Simulation summary

Formula, Symmetry, System, Theory, Remark, Result, observed
Ir₂PY, "I4₁/amd, no. 141", -, r²SCAN, -, net moment 0.00 μB/atom, -
Cd₂CuInS₄, "I4̄2m, no. 121", -, PBEsol, -, "highest zone-centre line's slope with pressure 6.73 cm⁻¹ per GPa; highest zone-centre line's Grüneisen parameter 1.51; highest Raman-active line's slope with pressure 6.73 cm⁻¹ per GPa; least Grüneisen parameter of a zone-centre line above 50 cm⁻¹ -1.96; bulk modulus under hydrostatic pressure 68 GPa; highest vibration at Γ, without the longitudinal shift 304 cm⁻¹", -
FeLa₂RhSi₂, "P4̄m2, no. 115", (001) surface, r²SCAN, -, work function 2.10 eV, -
Pr3CdN, Pm-3m, -, r²SCAN, -, energy of formation -0.79 eV/atom, -
GeSnTe₂, "R3m, no. 160", -, phonons at Γ and the response to a field (r²SCAN+rVV10), -, "static permittivity, as AMSET was given it 157.7; polar phonon's effective energy 17 meV", -
Sc2TiO5, Cmcm, -, HSE06, -, theoretical band gap 4.92 eV, -
Pb2MoO5, C2/m, -, r²SCAN, -, electronic permittivity by r2SCAN 4.39, -
scandium oxysulfide, "P6₃/mmc, no. 194", wavelength: 589, "HSE06 with independent particles, at long wavelengths", -, long-wave refractive index by independent particles on HSE06's bands 2.27; long-wave birefringence by independent particles on HSE06's bands 0.032, -
barium digermanate, "Cmce, no. 64", "temperature: 300, mass of: Ba, mass: 40.1", "Boltzmann equation in r²SCAN, with Ba's mass set to 40.1", -, "share of the lattice thermal conductivity that is tunnelling between modes at 300 K by the Boltzmann equation in r2SCAN, with one element's mass changed 6.89 %; share of the heat-carrying phonons' scattering that is by four-phonon collisions at 300 K by the Boltzmann equation in r2SCAN, with one element's mass changed 4.7 %; free path beyond which half of the heat is carried at 300 K by the Boltzmann equation in r2SCAN, with one element's mass changed 26.0 nm; lattice thermal conductivity along a at 300 K by the Boltzmann equation in r2SCAN, with one element's mass changed 7.64 W/(m K); lattice thermal conductivity along b at 300 K by the Boltzmann equation in r2SCAN, with one element's mass changed 6.79 W/(m K); lattice thermal conductivity along c at 300 K by the Boltzmann equation in r2SCAN, with one element's mass changed 2.71 W/(m K)", -
AlO₆TeY, "P312, no. 149", temperature: 300, r²SCAN, -, lattice thermal conductivity along c at 300 K by the Boltzmann equation in r2SCAN 10.94 W/(m K), -
sodium tellurate, "P2₁/c, no. 14", -, r²SCAN+rVV10, -, density 4.35 g/cm³; energy above competing phases -16 meV/atom; cohesive energy 3.91 eV/atom, "Na2TeO4 (orthorhombic, Pbcn): density 4.28 g/cm³ (measured density)"
ilmenite-type manganese metastannate, -, "temperature: 300, mass of: Sn, mass: 47.9", "Boltzmann equation in r²SCAN, with Sn's mass set to 47.9", without scattering by spins, "mean lattice thermal conductivity at 300 K by the Boltzmann equation in r2SCAN, with one element's mass changed 7.85 W/(m K); lattice thermal conductivity in its best direction at 300 K by the Boltzmann equation in r2SCAN, with one element's mass changed 8.69 W/(m K); lattice thermal conductivity in its worst direction at 300 K by the Boltzmann equation in r2SCAN, with one element's mass changed 6.17 W/(m K); ratio of the best direction's lattice thermal conductivity to the worst's at 300 K by the Boltzmann equation in r2SCAN, with one element's mass changed 1.41; mean lattice thermal conductivity with one isotope of each element at 300 K by the Boltzmann equation in r2SCAN, with one element's mass changed 7.87 W/(m K); lattice thermal conductivity along a at 300 K by the Boltzmann equation in r2SCAN, with one element's mass changed 8.69 W/(m K)", -
MoO₆Sr₄, "R3̄c, no. 167", -, r²SCAN, -, shear modulus 48 GPa; Young's modulus 125 GPa, -
SbSc₃Se₂, "C2/c, no. 15", -, "r²SCAN, for the best-conducting or the mean polarisation", above a zero of ε1 at 1.48 eV that is too damped to count, energy of the lowest plasmon for the best-conducting or the mean polarisation 17.37 eV, -
Ba₃In₄O₉, "R32, no. 155", wavelength: 589, HSE06 with independent particles, -, absorption coefficient at 589 nm on HSE06's bands 0 per μm; electronic permittivity by independent particles on HSE06's bands 3.83; Abbe number on HSE06's bands 29.5, -
AlP₃Sr₃, "Cmce, no. 64", -, r²SCAN+rVV10, -, bulk modulus 53 GPa, -